Simulation summary

YSc3Sb3Te (Imma, no. 74) was studied in vdW-DF-cx (remark: doubtful: it includes the strain energy of another functional's geometry), where its energy relative to the Amm2 order equals 14.50 meV/atom.
Within DFT (PBEsol), HgZn4S2Te3 (Cm, no. 8) (ε_biax = -2.25% in the (001) plane, all other strains zero) is found to have a hole mass (harmonic mean over directions) of 0.170 m_e, an energy relative to the unstrained cell of 11.37 meV/atom and a mean in-plane stress, positive in tension of -3.217 GPa.
Pb3ZrTi2O9 (Pm, no. 6) (+2.4% strain along the [001] axis, no transverse cell relaxation) was studied in DFT (r2SCAN) (remark: doubtful), where its hole mass (harmonic mean over directions) equals 0.583 m_e.
Within r2SCAN+D3(BJ), Ga2PSb (P3m1, no. 156) (P3m1-ordered, unlike-pair fraction 12%) (remark: doubtful: it includes the strain energy of another functional's geometry) is found to have a formation energy of -0.27 eV/atom.